First-principles data

HSE06 run on Rh5AlTa2 (space group No. 123), far pair finished: near-Fermi-level density of states (DOS, window half-width ≈ 0.4 eV) = 0.235 states/eV per atom
SOGGA11 run on omega-WB2 finished: near-Fermi-level density of states (DOS, window half-width ≈ 0.4 eV) = 0.280 states/eV per atom
HISS run on Ni (space group No. 166), neutral monovacancy (V_Ni) (site 1 of 2), 27-atom cell (remark: doubtful: the run may have ended in a false, metastable or unconverged electronic or spin state) finished: near-Fermi-level density of states (DOS, window half-width ≈ 0.4 eV) = 0.229 states/eV per atom, DOS spin polarization near E_F = -11.36 %, net spin magnetic moment per cell = 23.48 μB, largest on-site spin moment = 0.992 μB
r2SCAN run on Ni3Pd2PtFe4 (space group No. 99), Co atom occupying a Fe lattice site (Co_Fe) (site 4 of 4), 12.5% Co finished: near-Fermi-level density of states (DOS, window half-width ≈ 0.4 eV) = 0.767 states/eV per atom, DOS spin polarization near E_F = -55.87 %, net spin magnetic moment per cell = 29.29 μB, largest on-site spin moment = 3.177 μB
vdW-DF2 run on SnGa4Pd3Ba2 (space group No. 21), neutral Ga-site vacancy (V_Ga) (site 1 of 3), 30-atom cell finished: near-Fermi-level density of states (DOS, window half-width ≈ 0.4 eV) = 0.518 states/eV per atom
optB88-vdW run on Zn5CuHf6 (space group No. 12), Au atom occupying a Zn lattice site (Au_Zn) (site 1 of 3), 1 in 10 finished: near-Fermi-level density of states (DOS, window half-width ≈ 0.4 eV) = 0.675 states/eV per atom
HSE06 run on Ni3Mo (space group No. 194), Re atom occupying a Mo lattice site (Re_Mo), 1 in 6 finished: near-Fermi-level density of states (DOS, window half-width ≈ 0.4 eV) = 0.718 states/eV per atom
OFR2 run on OsFeMn10 (space group No. 1) finished: near-Fermi-level density of states (DOS, window half-width ≈ 0.4 eV) = 1.304 states/eV per atom
TM run on AuCa2Sr (space group No. 62) finished: near-Fermi-level density of states (DOS, window half-width ≈ 0.4 eV) = 0.943 states/eV per atom
optB88-vdW run on Pt4RhV5 (space group No. 123) finished: near-Fermi-level density of states (DOS, window half-width ≈ 0.4 eV) = 0.920 states/eV per atom
optB86b-vdW run on Al6AgNiRu2 (space group No. 38), neutral Ru-site vacancy (V_Ru) (next to 9 Al, 1 Ni and 4 Ru), 30-atom cell finished: near-Fermi-level density of states (DOS, window half-width ≈ 0.4 eV) = 0.276 states/eV per atom
rMS-RPBEl run on Ga3InZn4Ca2 (space group No. 21), Sn atom occupying a Zn lattice site (Sn_Zn) (site 1 of 3), 1 in 12 finished: near-Fermi-level density of states (DOS, window half-width ≈ 0.4 eV) = 0.294 states/eV per atom
HSE12 run on Al16Ir7Ti6 (space group No. 225) (remark: doubtful) finished: near-Fermi-level density of states (DOS, window half-width ≈ 0.4 eV) = 0.350 states/eV per atom
MS-B86bl run on ScSrSb (space group No. 129), neutral Sr-site vacancy (V_Sr), 24-atom cell finished: near-Fermi-level density of states (DOS, window half-width ≈ 0.4 eV) = 1.010 states/eV per atom
r2SCAN run on PbNiLu (space group No. 189) finished: near-Fermi-level density of states (DOS, window half-width ≈ 0.4 eV) = 0.394 states/eV per atom
r2SCAN run on AgMo7 (space group No. 12), neutral Mo-site vacancy (V_Mo) (site 2 of 4), 32-atom cell finished: near-Fermi-level density of states (DOS, window half-width ≈ 0.4 eV) = 0.709 states/eV per atom
r2SCAN run on CuRhV6 (space group No. 200), neutral Cu-site vacancy (v_Cu), 32-atom cell finished: near-Fermi-level density of states (DOS, window half-width ≈ 0.4 eV) = 1.037 states/eV per atom
LDA run on SnV7 (space group No. 139) finished: near-Fermi-level density of states (DOS, window half-width ≈ 0.4 eV) = 1.239 states/eV per atom
rVV10 run on Hf3S4Te2 (space group No. 12) (remark: doubtful: the average over energy may be far from the value at the Fermi level itself, and can even change the other way) finished: near-Fermi-level density of states (DOS, window half-width ≈ 0.4 eV) = 0.185 states/eV per atom
HISS run on W5V5Ti2 (space group No. 156), neutral Ti-site vacancy (v_Ti) (14-fold site), 36-atom cell finished: near-Fermi-level density of states (DOS, window half-width ≈ 0.4 eV) = 0.802 states/eV per atom
HSE06 run on V2ZnO4 (space group No. 156), neutral interstitial O (O_i), 42-atom cell finished: near-Fermi-level density of states (DOS, window half-width ≈ 0.4 eV) = 0.053 states/eV per atom, DOS spin polarization near E_F = 96.54 %, net spin magnetic moment per cell = 22 μB, largest on-site spin moment = 1.663 μB
HSE06 run on V6HfP4 (space group No. 187), neutral P-site vacancy (v_P) (9-fold site), 33-atom cell finished: near-Fermi-level density of states (DOS, window half-width ≈ 0.4 eV) = 0.479 states/eV per atom
HISS run on Ga9ScY2 (space group No. 123), neutral interstitial Y (Y_i), 24-atom cell finished: near-Fermi-level density of states (DOS, window half-width ≈ 0.4 eV) = 0.324 states/eV per atom
HSE06 run on Al2Zr3HfC2 (space group No. 156), N atom occupying a C lattice site (N_C) (next to 6 Zr), 1 in 8 finished: near-Fermi-level density of states (DOS, window half-width ≈ 0.4 eV) = 0.261 states/eV per atom